Simulation summary

Within RPBE//rev-vdW-DF2, an AlI$_3$ adsorbate on Al-terminated Al$_3$Ta(110) bearing 17.9 Ta atoms nm⁻² (surface cell area 1.4 nm²) (remark: the same calculation in rev-vdW-DF2 missed its lab check on clean surfaces; an adsorbed state may be short-lived; it may split as it lands) is found to have a binding energy to the surface (negative if bound) of -3.16 eV and a ΔΔE_ads vs. clean surface (positive = weaker binding) of -1.59 eV. Within rev-vdW-DF2, Ir(100) with adsorbed MeCpH (MeCpH: 1-methylcyclopentadiene) (remark: this method missed its lab check) is found to have a binding energy to the surface (negative if bound) of -3.09 eV and a ΔE$_f$ [CH$_4$(g)/H$_2$(g) reference] of 3.38 eV. Within r²SCAN+rVV10//rev-vdW-DF2, SiH2Cl2 adsorbed on Si-terminated PtSi(011) (axes b < a < c) precovered with 3.8 CH2CHCH2 per nm² (surface cell area 1.58 nm²) (remark: the same calculation in rev-vdW-DF2 missed its lab check on clean surfaces) is found to have a binding energy to the surface (negative if bound) of -0.44 eV and a ΔΔE_ads vs. clean surface (positive = weaker binding) of -0.04 eV. Si$_3$H$_8$ adsorbed on the CH$_3$O-precovered Si-terminated NbSi$_2$(10$\bar{1}$2) surface (7.8 CH$_3$O/nm²) (surface cell area 1.53 nm²) was studied in rev-vdW-DF2 (remark: this method missed its lab check on clean surfaces; the surface itself rearranges; an adsorbed state may be short-lived; it may split as it lands), where its binding energy to the surface (negative if bound) equals -0.36 eV.